DFT results

Task: estimate the MACE-MPA-0 (machine-learned potential) result for a nitrogen substitutional on oxygen (NO) (next to 2 Ta) in Sr2TaNb4O9 in P4/mmm, No. 123 (1 in 18).
Answer: ΔE_sub 2.58 eV

Q: What does BEEF-vdW give for Sn2PtS3Se3 in P3m1?
A: The c13 is 6.06 GPa, the c33 is 12.82 GPa, the c44 is 3.41 GPa and the Voigt-Reuss-Hill Poisson ratio ν_VRH is 0.243.